Simulation summary

compound & space group & functional & result \\
\hline
MnCuSb & F-43m & r²SCAN & density ρ 7.08 g/cm3; energy relative to the most stable decomposition products 28 meV per atom; cohesive energy of the solid 3.35 eV/atom; N(E$_F$) 0.09 per eV per atom \\
tetragonal Y$_3$C$_4$S & I4/mmm, #139 & r²SCAN & density ρ 4.48 g/cm3; cohesive energy of the solid 6.57 eV/atom; N(E$_F$) 0.301 per eV per atom \\
tetragonal PbPtBr$_6$ & P4$_2$/m, #84 & r²SCAN & density ρ 5.78 g/cm3; energy relative to the most stable decomposition products -41 meV per atom; cohesive energy of the solid 2.71 eV/atom \\
ThRhGe & P-62m & r²SCAN & density ρ 11.08 g/cm3; cohesive energy of the solid 6.07 eV/atom; N(E$_F$) 0.187 per eV per atom \\